With r²SCAN+rVV10, we obtain for Sr2BeSb2 (Ibam) (elements: metals) (remark: another defect is cheaper) a minimum swap energy ΔE_swap over pairs of unlike atoms of 3.97 eV.
Calculations on FeB-type LaSi (Pnma) (elements: metals) with DFT (r2SCAN) (remark: another defect is cheaper) yield a minimum swap energy ΔE_swap over pairs of unlike atoms of 5.10 eV.
With DFT (r2SCAN), we obtain for cubic HfAuAl (F-43m) (elements: metals) a minimum swap energy ΔE_swap over pairs of unlike atoms of 2.49 eV.
With DFT (r2SCAN), we obtain for LiSrAs (P-6m2) (elements: metals) (remark: another defect is cheaper) a minimum swap energy ΔE_swap over pairs of unlike atoms of 2.99 eV.
With DFT (r2SCAN), we obtain for orthorhombic Li6Zn9N8 (Imm2) (elements: metals) a minimum swap energy ΔE_swap over pairs of unlike atoms of -0.57 eV.
Calculations on monoclinic OsAs2Se (P21/c) (elements: metals) with DFT (r2SCAN) yield a minimum swap energy ΔE_swap over pairs of unlike atoms of 5.27 eV.
Calculations on rhombohedral BiRhO3 (R-3) with hybrid DFT (HSE06) yield a minimum swap energy ΔE_swap over pairs of unlike atoms of 3.03 eV.
Calculations on tetragonal Pt2MnAl (I4/mmm) (elements: metals) with DFT (r2SCAN) yield a minimum swap energy ΔE_swap over pairs of unlike atoms of 0.10 eV.
With DFT (r2SCAN), we obtain for trigonal CaIr2P2 (P3221) (elements: metals) (remark: another defect is cheaper) a minimum swap energy ΔE_swap over pairs of unlike atoms of 5.98 eV.
With DFT (r2SCAN), we obtain for orthorhombic indium arsenide (Pbam) (elements: metals) a minimum swap energy ΔE_swap over pairs of unlike atoms of 2.63 eV.
With r²SCAN+rVV10, we obtain for tetragonal LaIn3Te6 (P4/ncc) (elements: metals) a minimum swap energy ΔE_swap over pairs of unlike atoms of 1.47 eV.
Calculations on Fe3Pt (Pm-3n) (elements: metals) with DFT (r2SCAN) yield a minimum swap energy ΔE_swap over pairs of unlike atoms of 0.71 eV.